Q: What does PBEsol on HSE06 geometries give for gallium-site chromium (Cr_{Ga}) in zinc-blende GaAs (F-43m, No. 216) (charge -1, spin 2, about Cs symmetry, nucleus: As with 3 Ga at 2.41 to 2.44 Å and 1 Cr at 2.49 Å, 2.49 Å from the atom with the most spin, mean of 2 alike)?
A: The quadrupole coupling constant e²qQ/h of ⁷⁵As is -89.1 MHz and the local spin population from Voronoi analysis is -0.007 electrons.